Rh2ZrMg [P4/mmm, No. 123] | r²SCAN | volume per atom: 16.1 Å^3/atom
C22H20F4I2N4O2 [P-1, No. 2] | r²SCAN+rVV10 | volume per atom: 10.3 Å^3/atom
AgBSe2 [P-1, No. 2] | r²SCAN+rVV10 | volume per atom: 23.0 Å^3/atom
TaTl2RbCl8 [P2/m, No. 10] | r²SCAN+rVV10 | volume per atom: 31.0 Å^3/atom
AuPt6B3 [P1, No. 1] | r²SCAN | volume per atom: 13.8 Å^3/atom
W8Nb2Ta [C2/m, No. 12] | r²SCAN | volume per atom: 16.4 Å^3/atom
VCrLi4O6 [C2, No. 5] | r²SCAN+U | volume per atom: 8.4 Å^3/atom
TlRb5I6 [C2/m, No. 12] | r²SCAN+rVV10 | volume per atom: 47.5 Å^3/atom